First-principles data

Task: estimate the rev-vdW-DF2 result for monoclinic Br2ISc in C2/m, monoclinic (biaxial ε∥ = -1.2%, (001) plane).
Answer: hole mass (harmonic mean over directions) 0.682 m_e, energy relative to the unstrained cell 1.591 meV/atom and mean in-plane stress, positive in tension -0.586 GPa

Q: What does mTASK give for monoclinic B2O9S2 in C2, monoclinic (biaxial ε∥ = +1%, (001) plane)?
A: The hole mass (harmonic mean over directions) is 2.856 m_e.

Task: estimate the PBEsol result for rhombohedral CdPb3Se4 in R-3m, rhombohedral.
Answer: hole mass (harmonic mean over directions) 0.205 m_e, shear modulus (Hill average) 23.84 GPa, Young's modulus (Hill average) 62.90 GPa, elastic constant C11 86.46 GPa and elastic constant C12 42.33 GPa

Task: estimate the r2SCAN result for CsBi4Te6 in C2/m (-1% biaxial strain in the (100) plane).
Answer: hole mass (harmonic mean over directions) 0.152 m_e, energy relative to the unstrained cell 1.597 meV/atom and mean in-plane stress, positive in tension -0.672 GPa

Task: estimate the HLE17 result for monoclinic Mg4SSe2Te in C2, monoclinic (remark: doubtful).
Answer: hole mass (harmonic mean over directions) 1.691 m_e

Q: What does r2SCAN give for hexagonal silicon dioxide in P6_322, hexagonal (remark: doubtful)?
A: The hole mass (harmonic mean over directions) is 1.675 m_e.

Q: What does LMBJ give for trigonal AsO6PbSb in P312, trigonal (constrained to the BaSbAsO6 lattice)?
A: The hole mass (harmonic mean over directions) is 0.759 m_e.

Task: estimate the HSE06 result for cubic F6PtSr in Fm-3m, cubic (biaxial ε∥ = +1.5%, (001) plane) (remark: doubtful).
Answer: hole mass (harmonic mean over directions) 6.335 m_e

Task: estimate the TPSS result for BAlN2 in Pca21.
Answer: hole mass (harmonic mean over directions) 0.643 m_e

Task: estimate the r2SCAN+D3(BJ) result for monoclinic C13H10N4O5 in C2, monoclinic (biaxial ε∥ = -1.5%, (010) plane) (remark: doubtful).
Answer: hole mass (harmonic mean over directions) 3.115 m_e

Task: estimate the PBEsol result for monoclinic NbO6ScSr2 in C2/m, monoclinic (remark: doubtful).
Answer: hole mass (harmonic mean over directions) 2.218 m_e

Task: estimate the PBEsol result for YGa6As7 in R3m.
Answer: hole mass (harmonic mean over directions) 0.162 m_e

Task: estimate the MS-PBEl result for monoclinic I6MgSn2 in C2/m, monoclinic.
Answer: hole mass (harmonic mean over directions) 1.057 m_e

Q: What does SCAN give for monoclinic La2NbO8Ta in C2, monoclinic (biaxial ε∥ = -1.6%, (100) plane) (remark: doubtful)?
A: The hole mass (harmonic mean over directions) is 2.161 m_e.

Task: estimate the PBEsol result for rhombohedral Ag2Cl6NaSc in R3, rhombohedral (at 6 GPa) (remark: doubtful: two programs disagree under PBEsol).
Answer: hole mass (harmonic mean over directions) 2.581 m_e

Task: estimate the r2SCAN result for cubic AlCuF4 in P-43m, cubic (at 6 GPa) (remark: doubtful).
Answer: hole mass (harmonic mean over directions) 9.009 m_e

Task: estimate the r2SCAN+rVV10 result for monoclinic C18H16S2 in P2_1/c, monoclinic (at 4.5 GPa) (remark: doubtful).
Answer: hole mass (harmonic mean over directions) 2.511 m_e

Task: estimate the r2SCAN result for tetragonal AlMgScTe4 in I-4, tetragonal (ε = +1% along [110], all other strain components zero) (remark: doubtful).
Answer: hole mass (harmonic mean over directions) 0.980 m_e

Q: What does r2SCAN+rVV10 give for monoclinic AsNa6PS8 in Pm, monoclinic (ε_[001] = +1%, uniaxial) (remark: doubtful)?
A: The hole mass (harmonic mean over directions) is 4.839 m_e.

Task: estimate the r2SCAN+D3(BJ) result for triclinic C9H5N in P-1, triclinic (at 2 GPa).
Answer: hole mass (harmonic mean over directions) 2.836 m_e

Task: estimate the LDA result for hexagonal Mo3Se8W in P-6m2, hexagonal (biaxial ε∥ = -3%, (0001) plane).
Answer: hole mass (harmonic mean over directions) 0.649 m_e

Task: estimate the rMS-RPBEl result for C10H6B2F4N4 in C2/m (at 2 GPa) (remark: doubtful).
Answer: hole mass (harmonic mean over directions) 2.632 m_e

Task: estimate the r2SCAN+D3(BJ) result for monoclinic C2N2O6S2 in C2/c, monoclinic (at 6 GPa) (remark: doubtful).
Answer: hole mass (harmonic mean over directions) 4.534 m_e

Q: What does BEEF-vdW give for monoclinic As2BaO8Si in C2/m, monoclinic (remark: doubtful)?
A: The hole mass (harmonic mean over directions) is 2.354 m_e.